Within ωB97X-D3(BJ), gaseous CrO2Br2⁺ (doublet, rearranged, cation of: dibromodioxochromium) is found to have a lowest Hirshfeld atomic spin density among the O atoms of -0.17, a maximum Hirshfeld atomic spin population for O of -0.01, a lowest Hirshfeld atomic spin density among the Br atoms of -0.06 and a maximum Hirshfeld atomic spin population for Br of 0.01.